{"compound": "Te-doped AlSb (F-43m, 5.4×10²⁰ cm⁻³, 3.12% of Sb sites substituted)", "system": "periodic dopant array, charge state q = 0, cell fixed to the undoped r2SCAN+rVV10 lattice, no SOC", "method": "HSE06 on r2SCAN geometries", "remark": "not checked against measurements", "Fermi velocity relative to that of the undoped band, corrected for supercell zone folding": 0.99, "unfolded-band spectral weight at k_F [%]": 92, "Te contribution to the band at the Fermi level [%]": 3.9, "contribution of the replaced host atom to the band at the Fermi surface before doping [%]": 1.7}
{"compound": "amorphous phase of In-Ga-Zn-O with 1:3:6 cation stoichiometry", "system": "mean spectrum of 8 random O atoms, defect-free, melt-quenched sample 8, broadened by 1 eV, energy scale aligned to the experimental peak of ZnO", "method": "r2SCAN with a full core hole", "remark": "not checked against measurements; a learned potential made the glass", "σ_peak of the O K-edge absorption (single peak) [Mb]": 1.01}
{"compound": "amorphous phase of In-Ga-Zn-O with 1:2:1 cation stoichiometry", "system": "Zn atom (bonded to 4 O; to 5 O without the defect; 3.72 Å from the defect) at interstitial H (charge -1; as H on metal; nearest metals Zn at 1.7 Å, Ga at 1.9 Å, Zn at 2.4 Å, Ga at 2.5 Å and In at 3.4 Å)", "method": "r2SCAN", "remark": "not checked against measurements; a learned potential made the glass; usually not the lowest form at this charge; without the cell's charged background, about 0.2 eV higher per unit of positive charge; with the core hole its sign may differ", "initial-state Zn 1s core-level binding energy shift relative to the Zn average in the defect-free film [eV]": -0.20, "initial-state ΔBE(Zn 1s) vs. the same atom without the defect [eV]": -0.08}
{"compound": "an O vacancy near the interface of Hf0.5Zr0.5O2/SiO2 on Si(001)", "system": "2.1 Å into the amorphous SiO2 from interface 2, the first interface of SiO2 with Hf0.5Zr0.5O2, at a site bonded to 2 Si", "method": "TASK", "remark": "one site in one model; one charge is only metastable; includes a wider rearrangement of the stack; the same calculation in HSE06 missed its lab check", "(+2/0) charge transition level above the Si VBM [eV]": -0.29}